## near-interface C_O plus H in an a-SiO2/a-InGaZnO4 stack, depth in a-InGaZnO4 = 2.5 Å, relative to interface 2
DFT-r2SCAN results
remark: one site in one model; a metastable level in HSE06; the glass itself may hold the carrier; includes a wider rearrangement of the stack; an unsure charge correction; its depth differs with its charge; the same calculation in HSE06 missed its lab check
(+2/+1) charge transition level above the a-InGaZnO4 VBM: 1.20 eV